Computed values

compound; space group; case; functional; remark; hole capture cross-section σ_p at room temperature via direct multiphonon emission, defect charge q = -1 before capture [cm²]
4H-SiC; P63mc; Mg on Si's site next to interstitial H, on the quasi-cubic site of Si, net spin 1 μB at charge 0 and 0 μB at charge -1; r2SCAN + one-dimensional multiphonon theory with HSE06 coupling; "near or past the s-wave limit, so it only shows fast capture; such values missed their lab check badly, and real capture can be far faster"; 6.8e-14